Simulation summary

Crystal & Symmetry & System & Functional & Remark & Result \\
\hline
sandwich of m-phase HfO$_2$(010) between tungsten (110) slabs (oxygen content raised by 5.6 atoms per nm²) & - & O atom (bonded to 1 Hf at 2.11 Å and 3 W at 2.12 to 2.18 Å; 2.8 Å from the defect's centre; 1.2 Å outside the electrode's outer plane) at a W vacancy (in the electrode's outer plane) in a stack & LAK ΔSCF on r2SCAN geometries & atoms' shifts narrowly missed their lab check; one small model of the interface & core-level O 1s binding-energy shift (relative to the same atom without the defect) 0.89 eV \\
amorphous Si$_3$N$_4$ with areal densities of 4.3 × 10¹⁴ NH$_2$/cm² and 4.3 × 10¹⁴ NH/cm² & - & O atom (bonded to C and Al; accepting 2 H bonds from N) of intact adsorbed AlMe2(OiPr), coverage 0.86 per nm² & r2SCAN ΔSCF on r2SCAN+rVV10 geometries & not checked against measurements; one small patch, and a learned potential made the glass; the surface is metastable, as it has a lower form & core-level O 1s binding-energy shift (relative to O bonded to C and Al in gaseous AlMe2(OiPr)) -2.08 eV; initial-state part of the O 1s shift (relative to O bonded to C and Al in gaseous AlMe2(OiPr)) -1.01 eV; final-state (screening) part of the O 1s shift (relative to O bonded to C and Al in gaseous AlMe2(OiPr)) -1.07 eV \\
glassy InGaZnO$_4$ & - & O atom (neighbours Ga at 1.85 Å (which has 4 O), Zn at 1.97 Å (5 O), In at 2.12 Å (5 O)), defect-free, quenched sample 3 & LAK ΔSCF on r2SCAN geometries & not checked against measurements; a learned potential made the glass & core-level O 1s binding-energy shift (relative to its element's mean in the defect-free film) -0.01 eV \\
SiO2 on Si(001) (model 3) & - & O atom (bonded to 1 Si at 1.53 Å; 0.0 Å from the defect's centre; 5.5 Å into the amorphous SiO2 from the interface) at an O dangling bond (backed by one Si) (charge -1; 5.5 Å into the amorphous SiO2 from the interface) in a stack & PBEsol ΔSCF on HSE06 geometries & atoms' shifts narrowly missed their lab check; one small model of the interface & core-level O 1s binding-energy shift (relative to the mean line inside the amorphous SiO2 without the defect) -5.19 eV; initial-state part of the O 1s shift (relative to the mean line inside the amorphous SiO2 without the defect) -4.64 eV; final-state (screening) part of the O 1s shift (relative to the mean line inside the amorphous SiO2 without the defect) -0.55 eV \\
amorphous In-Zn oxide (In:Zn = 1:3) & - & O atom (neighbours Zn at 1.98 Å (which has 4 O), Zn at 2.04 Å (4 O), Zn at 2.15 Å (5 O), In at 2.29 Å (5 O), Zn at 2.29 Å (5 O)), defect-free, quenched sample 2 & r2SCAN ΔSCF & not checked against measurements; a learned potential made the glass & core-level O 1s binding-energy shift (relative to its element's mean in the defect-free film) -0.22 eV \\
monoclinic ZrO$_2$ & No. 14 & H$_\text{i}$-Cl$_\text{O}$ pair, charge +2, on the O site with 3 Zr at 2.05 to 2.16 Å, atom: O with 1 H at 0.98 Å, 3 Zr at 2.25 to 2.28 Å, 2 O at 2.57 to 2.72 Å and 1 Cl at 2.64 Å, 1.0 Å from the defect & r2SCAN ΔSCF & such values missed their lab check & core-level O 1s binding-energy shift (relative to the same site in the perfect crystal) 2.34 eV; core-level O 1s binding-energy shift (relative to the mean over O's sites in the perfect crystal) 2.12 eV; initial-state part of the O 1s shift (relative to the same site in the perfect crystal) 1.65 eV; final-state (screening) part of the O 1s shift (relative to the same site in the perfect crystal) 0.69 eV \\
interface model of orthorhombic HfO$_2$(100) on a-SiO$_2$ & - & O atom (bonded to 1 Si at 1.62 Å and 1 Hf at 2.02 Å with an angle of 164°; at the interface) in a stack & HSE06 ΔSCF & atoms' shifts narrowly missed their lab check; one small model of the interface & core-level O 1s binding-energy shift (relative to the mean line inside the orthorhombic HfO2) 0.34 eV \\
bare W(110) & - & O atom (bonded to 3 W of the surface) of reacted MoOCl4 (split into Cl2Mo (on W), O (on W) and 2 × Cl (on W)), coverage 0.88 per nm² & r2SCAN ΔSCF on r2SCAN+rVV10 geometries & not checked against measurements; other products may be lower & core-level O 1s binding-energy shift (relative to O bonded to Mo in gaseous MoOCl4, after adding the adsorbate-free surface's work function) -3.65 eV; initial-state part of the O 1s shift (relative to O bonded to Mo in gaseous MoOCl4, after adding the adsorbate-free surface's work function) -1.24 eV; final-state (screening) part of the O 1s shift (relative to O bonded to Mo in gaseous MoOCl4, after adding the adsorbate-free surface's work function) -2.41 eV \\